Computed values

Task: estimate the r²SCAN result for Tl7Pu (Fm-3m, cubic).
Answer: calculated bandgap 0.0 eV

Q: What does r²SCAN give for Au9Si2O8(NO3) (P1)?
A: The K_0 is 45 GPa.

Q: What does HSE06 without dispersion (on r2SCAN+rVV10's structures) give for CrSiTe3 (R-3, rhombohedral) (scheme: MBD-FI, parts: layers)?
A: The exfoliation energy per unit area from dispersion-uncorrected HSE06 is -0.8 meV/Å².

Task: estimate the r²SCAN result for the (211) surface of CuInSnS4 (P4122).
Answer: surface energy σ 0.5 J/m²